DFT results

| compound | system | method | remark | result |
|---|---|---|---|---|
| bare rutile SnO2(110) | ligand transfer O* + Hhfac → O-H* + hfac*, which hands hfac to a top Sn atom (originally bonded to 5 O), 1.29 nm² cell | transition-state theory on rev-vdW-DF2//r2SCAN+rVV10 | not checked against measurements; a lower path may exist; sensitive to the slab's thickness | log10 of the rate constant of crossing the barrier in s⁻¹ (from the adsorbed state, 150 °C) 10.7; log10 of the rate constant of crossing the barrier in s⁻¹ (from the adsorbed state, 250 °C) 11.2; log10 of the rate constant of crossing the barrier in s⁻¹ (from the adsorbed state, 350 °C) 11.5 |
| low-cristobalite SiO2(101) with 4.9 single silanol groups per square nanometre | reaction O-SiH2(NHtBu)* → O-SiH2(NH2)* + Me2C=CH2 (alkene elimination; following O-H* + SiH2(NHtBu)2 → O-SiH2(NHtBu)* + tBuNH2; the grafted Si is bonded to one O of the surface), cell cross-section 1.63 nm² parallel to the surface | transition-state theory on RPBE//r2SCAN+rVV10 | not checked against measurements | log10 of the rate constant of crossing the barrier in s⁻¹ (100 °C) -10.0; log10 of the rate constant of crossing the barrier in s⁻¹ (200 °C) -5.1; log10 of the rate constant of crossing the barrier in s⁻¹ (300 °C) -1.9; log10 of the rate constant of crossing the barrier in s⁻¹ (400 °C) 0.4 |
| clean 2×1-reconstructed Si(001) surface with one Ga impurity just beneath the reaction site | reaction SiH4(g) → SiH3* + H* (dissociative adsorption) at the two atoms of one dimer (bare Si and bare Si), cell cross-section 2.36 nm² parallel to the surface | transition-state theory on HSE06-D3(BJ)//r2SCAN+rVV10 | r2SCAN+rVV10 missed its lab check on barriers | log10 of the rate constant of crossing the barrier in s⁻¹ (from the adsorbed state, 800 °C) 10.4; log10 of the rate constant of crossing the barrier in s⁻¹ (from the adsorbed state, 1000 °C) 10.7 |
| amorphous Ta2O5 with 4.7 OH per nm² | reaction O-Hf(C5H5)(NMe2)2* + H2O → O-Hf(C5H5)(NMe2)(OH)* + HNMe2 (co-reactant's ligand exchange; following O-H* + HfCp(NMe2)3 → O-Hf(C5H5)(NMe2)2* + HNMe2; the grafted Hf is bonded to one O of the surface), 1.27 nm² cell | transition-state theory on HSE06-D3(BJ)//r2SCAN+rVV10 | r2SCAN+rVV10 missed its lab check on barriers; a higher saddle may lie on the way; a lower path may exist; one patch of a glass that a learned potential made; the barrier may be largely the molecule's release from another site; the products lie above the transition state | log10 of the rate constant of crossing the barrier in s⁻¹ (from the adsorbed state, 300 °C) 7.7; log10 of the rate constant of crossing the barrier in s⁻¹ (from the adsorbed state, 400 °C) 8.3 |